δ-HfN, at 10 GPa
functional: DFT-PBEsol
λ: 0.673
mean free path l_e of conduction electrons at 300 K: 6.812 nm

rock salt ZrC in Fm-3m, +3% uniaxial strain along [110], other dimensions held
functional: DFT-PBEsol
λ: 0.187
mean free path l_e of conduction electrons at 300 K: 19.14 nm